MoTe2 [C2/m] by optB88-vdW → average DOS within approximately ±0.2 eV of the Fermi level 0.318 states/eV per atom
Pt$_2$Pb$_3$ [P$\bar{3}$m1] by HSE12s → average DOS within approximately ±0.2 eV of the Fermi level 0.417 states/eV per atom